Simulation summary

We ran r²SCAN + T-matrix and Boltzmann transport on substitutional Ca on the C site (CaC) in 4H-silicon carbide (4H polytype, hexagonal (h) C site, charge -1, 1 unpaired electron, Ca relaxed off the site, no free-carrier scattering, 1e20 defects/cm³, averaged over directions) (remark: this method missed its lab check on dopants that give free carriers; the defect's scattering is probably a little low; leaves out scattering by the defect's spin or reorientation; rough, as an atom is too loosely held to be harmonic; its structure depends on the supercell's size) and found that its lattice thermal conductivity at room temperature with a boundary scattering length of 20 nm is 21.4 W/m-K, its lattice thermal conductivity at room temperature with a boundary scattering length of 100 nm is 40.9 W/m-K and its lattice thermal conductivity at room temperature with a boundary scattering length of 1000 nm is 71.3 W/m-K.